Formula, Space group, Case, Method, Result
ScRu4Sn6, I-42m, 99Ru Mössbauer spectrum, DFT (r2SCAN), isomer shift (IS) at the Ru site relative to Ru metal -0.50 mm/s; Ru Mössbauer quadrupole coupling constant e²qQ 0.50 mm/s; principal component of the electric field gradient at the ruthenium site 6.41 ×10²¹ V/m²; Ru-site field-gradient asymmetry parameter 0.40
orthorhombic CaMgAuGa, No. 36, -, DFT (r2SCAN), minimum Au–Ga interatomic distance 2.68 Å; minimum Mg–Au interatomic distance 2.71 Å; minimum Ca–Au interatomic distance 2.95 Å
monoclinic SrCo2(PO4)2·2H2O, No. 12, -, r2SCAN+U, total magnetic moment per atom 0.00 μB/atom
monoclinic Li2Tl2PuSe4, No. 12, -, r2SCAN+rVV10, absolute value of the spin moment μ_S at the Pu site (SOC included) 3.99 μ_B